Calculated properties

We ran transition-state theory on ωB97M-V//r²SCAN+rVV10 with a CCSD(T) cluster correction on the reaction SiH4(g) + H* → SiH3* + H2(g) (exchange with a surface group; the molecule's Si atom gives one of its own H atoms to the leaving group, and takes the surface's) at a surface Si atom on H-terminated Si(001)-(2×1) under −1.5% in-plane strain (2.29 nm² supercell) (remark: not checked against measurements) and found that its base-10 logarithm of the per-site rate (s⁻¹, per free site) of barrier crossing from the gas at 1 Torr and 400 °C is -12.3, its base-10 logarithm of the per-site rate (s⁻¹, per free site) of barrier crossing from the gas at 1 Torr and 600 °C is -8.2, its base-10 logarithm of the per-site rate (s⁻¹, per free site) of barrier crossing from the gas at 1 Torr and 800 °C is -5.5, its base-10 logarithm of the per-site rate (s⁻¹, per free site) of barrier crossing from the gas at 1 Torr and 1000 °C is -3.6 and its log10 of the rate constant in s⁻¹ from the adsorbed state at 400 °C is -5.1.
We ran transition-state theory on HSE06-D3(BJ)//r²SCAN+rVV10 with a CCSD(T) cluster correction on the reaction O-SiHCl2* + H → O-SiHCl* + HCl (ligand's removal by a hydrogen atom; following O-H* + SiHCl3 → O-SiHCl2* + HCl; the grafted Si is bonded to one O of the surface) on α-cristobalite SiO2(101) with 4.9 single silanols per nm² (1.63 nm² cell) (remark: not checked against measurements) and found that its log10 reaction rate (s⁻¹ per free site, from the gas, 1 Torr, 100 °C) is -7.7, its log10 reaction rate (s⁻¹ per free site, from the gas, 1 Torr, 200 °C) is -4.9, its log10 reaction rate (s⁻¹ per free site, from the gas, 1 Torr, 300 °C) is -3.1 and its log10 reaction rate (s⁻¹ per free site, from the gas, 1 Torr, 400 °C) is -1.8.